We ran r2SCAN meta-GGA on Ba3Ir4Ge16 [I4/mmm] and found that its PDOS(EF) of barium 5d orbitals per eV per atom of Ba is 0.31, its PDOS(EF) of iridium 5d orbitals per eV per atom of Ir is 0.42, its PDOS(EF) of germanium 4s orbitals per eV per atom of Ge is 0.059 and its PDOS(EF) of germanium 4p orbitals per eV per atom of Ge is 0.43. When monoclinic Ni₂Ti₆N [C2/m] is calculated with r2SCAN meta-GGA, the PDOS(EF) of titanium 3d orbitals per eV per atom of Ti is 0.91, the PDOS(EF) of nickel 3d orbitals per eV per atom of Ni is 0.39 and the PDOS(EF) of nitrogen 2p orbitals per eV per atom of N is 0.044. When orthorhombic Ga₃AgY₂ [Fmmm] is calculated with r2SCAN meta-GGA, the PDOS(EF) of yttrium 4d orbitals per eV per atom of Y is 0.86, the PDOS(EF) of silver 4d orbitals per eV per atom of Ag is 0.082, the PDOS(EF) of gallium 4s orbitals per eV per atom of Ga is 0.012 and the PDOS(EF) of gallium 4p orbitals per eV per atom of Ga is 0.29. When tetragonal In₂Pt₉Co [P4/mmm] is calculated with r2SCAN meta-GGA, the PDOS(EF) of cobalt 3d orbitals per eV per atom of Co is 0.54, the PDOS(EF) of platinum 5d orbitals per eV per atom of Pt is 0.82, the PDOS(EF) of indium 5s orbitals per eV per atom of In is 0.11 and the PDOS(EF) of indium 5p orbitals per eV per atom of In is 0.085.